Y3Ag5 (#189) was studied in DFT-r2SCAN, where its E_form equals -0.2 eV atom⁻¹.

CrZn2Al (#123) was studied in DFT-r2SCAN, where its E_form equals -0.1 eV atom⁻¹.

Within DFT-r2SCAN, MnCu6Au12 (R-3) is found to have an E_form of -0.1 eV atom⁻¹.

MnIn2Zr2Se6 (C2/m) was studied in r2SCAN+rVV10, where its E_form equals -1.1 eV atom⁻¹.

Within DFT-r2SCAN, CaNi4SbP2 (#123) is found to have an E_form of -0.6 eV atom⁻¹.

Within DFT-r2SCAN, CaMn3Al9 (C2/m) is found to have an E_form of -0.3 eV atom⁻¹.

Ba2YFeO5 (#36) was studied in r2SCAN+U, where its E_form equals -2.9 eV atom⁻¹.

Within r2SCAN+rVV10, Ce3Al2I2 (C2/m) is found to have an E_form of -0.9 eV atom⁻¹.

Within DFT-r2SCAN, ScPdAuAl (F-43m) is found to have an E_form of -0.8 eV atom⁻¹.

Within DFT-r2SCAN, Zr5In (Cmmm) is found to have an E_form of -0.2 eV atom⁻¹.

Within DFT-r2SCAN, Na2Ba4Mo2O11 (#38) is found to have an E_form of -2.7 eV atom⁻¹.

Within r2SCAN+rVV10, Rb2TaSBr5 (#107) is found to have an E_form of -1.5 eV atom⁻¹.